CdHg2SeTe2 (P3m1) by PET-MAD-S 1.6 (machine-learned potential) => shear modulus (VRH average) 11.88 GPa, Young's modulus E in the Hill approximation 32.48 GPa, C11 60.92 GPa, C12 32.30 GPa, C13 28.42 GPa, C33 67.63 GPa
GePt6Si2 (Fmmm), +0.8% biaxial strain in the (001) plane by rSCAN => average DOS within approximately ±0.2 eV of the Fermi level 0.247 states/eV per atom
Cd3NbAu4 (P4/mmm) by PET-MAD-S 1.6 (machine-learned potential) => C44 30.84 GPa, isotropic Poisson ratio (VRH) 0.409, longitudinal wave velocity of the polycrystalline aggregate 3.177 km s⁻¹, S-wave velocity of the polycrystalline material 1.244 km s⁻¹, Debye temperature from elastic wave velocities 159.0 K
C8H18N2S4 (C2/m) by optB88-vdW => theoretical smallest direct gap 2.208 eV
NiPt2Si3 (R3m), -2% biaxial strain in the (11-20) plane by PBEsol => theoretical band gap 0.0 eV
Al4N2AsSb (Pmm2) by optB88-vdW => average DOS within approximately ±0.2 eV of the Fermi level 0.215 states/eV per atom
Pb4Ga4GeS12 (P-421c), +3.6% biaxial strain in the (001) plane by r2SCAN => softest optical mode frequency at q = 0 (negative if unstable) 24.71 cm-1
H2KO3PS (Cm), +3% biaxial strain in the (001) plane, other dimensions held by HSE06@PBE => theoretical band gap 5.7 eV
NaTaO2 (P63/mmc) by PBEsol => harmonic average of the effective mass of holes over crystal directions 0.630 mₑ, shear modulus (VRH average) 114.0 GPa, Young's modulus E in the Hill approximation 278.2 GPa, C11 412.3 GPa, C12 112.5 GPa
ordered ScAs0.5Sb0.5 (R-3m) by PET-OMAD-S (machine-learned potential) => softest optical mode frequency at q = 0 (negative if unstable) 140.5 cm-1
Au2Ba2Zn (C2/m), +1.6% biaxial strain in the (001) plane, other dimensions held by PBEsol => average DOS within approximately ±0.2 eV of the Fermi level 0.673 states/eV per atom, total energy per atom referenced to zero strain 3.616 meV atom⁻¹, mean biaxial stress (tension positive) 1.216 GPa
Ag2GeMgSe4 (I-42m) by LDA (remark: doubtful: it includes the strain energy of another functional's geometry) => ΔHf -0.4 eV per atom
B4Co2Mn (Immm), spins 90° spiral by HSE06 (remark: doubtful: it includes the strain energy of another functional's geometry) => energy relative to the ferromagnetically initialized state 22.45 meV per Mn atom
PtSe3TeV (Cm) by HSE06+D3(BJ) => maximum local spin moment 1.374 μ_B
BiLiO2 (P21/m) by HSE06+D3 => theoretical band gap 3.5 eV
F6GaH6InN2 (Cm), +1% biaxial strain in the (001) plane by r2SCAN => volume per atom 10 A^3/atom
SSiU (P4/nmm), +2.4% biaxial strain in the (001) plane by PBEsol => lattice strain perpendicular to the (001) planes -1.004 %
HfMo2Se8 (P-3m1) by sX-LDA => theoretical smallest direct gap 0.639 eV, harmonic average of the effective mass of holes over crystal directions 0.523 mₑ
CoCuNi (P3m1), at 8 GPa by EAM (force field) => volume per atom 11 A^3/atom
AgAsSe (P21/m) by SevenNet-0 (machine-learned potential) (remark: doubtful: it relaxed to a cell whose proportions differ from the given one's by over 8%) => volume per atom 23 A^3/atom
Ag2Au3MgSr (C2) by PBEsol => incompressibility 89 GPa
Cl2IKLi2 (I-42m), on the lattice of Li2TlICl2 by PBEsol (remark: doubtful) => harmonic average of the effective mass of holes over crystal directions 1.850 mₑ
C16H11ClO (P1) by rVV10 => harmonic average of the effective mass of holes over crystal directions 2.542 mₑ
In8AlGaAs10 (Cm) by r2SCAN => minimum distance from As to its nearest neighbors 2.459 angstrom, longest As bond length in the first coordination shell 2.651 angstrom
F6Li2Sn (P-31m), on the lattice of Li2PbF6 by PBEsol => mean distance to the closest neighbouring atom 2.016 angstrom, average Sn-site bond length (6 nearest neighbors) 2.003 angstrom
Co2Ta (Fd-3m), -4.5% uniaxial strain along [111], other dimensions held by PBEsol => mean distance to the closest neighbouring atom 2.402 angstrom, minimum distance from Co to its nearest neighbors 2.279 angstrom, longest Co bond length in the first coordination shell 2.349 angstrom
AgGa2IS3 (Cm) by PET-MAD-S 1.6 (machine-learned potential) => softest optical mode frequency at q = 0 (negative if unstable) 30.06 cm-1
S4SnTe (P-1), -1% biaxial strain in the (100) plane by rev-vdW-DF2 => theoretical smallest direct gap 0.754 eV
Ag2F3 (R-3c), started as R-3c by HSE06 (remark: doubtful: it includes the strain energy of another functional's geometry) => ΔHf -1.0 eV per atom
Mn2O5Rb4 (C2/c) by PBE+U => ΔHf -1.7 eV per atom
Pb2Rh6SnTi3 (Immm) by r2SCAN => density 11.23 g/cc, mean distance to the closest neighbouring atom 2.746 angstrom, lattice parameter along the a axis 4.144 angstrom, unit-cell parameter b 7.420 angstrom, c lattice constant 12.44 angstrom, average Pb-site bond length (12 nearest neighbors) 2.849 angstrom
BaCaAg2Te2F2 (P4mm) by r2SCAN => density 6.190 g/cc, mean distance to the closest neighbouring atom 2.693 angstrom, lattice parameter along the a axis 4.339 angstrom, c lattice constant 9.778 angstrom, average Ca-site bond length (4 nearest neighbors) 2.442 angstrom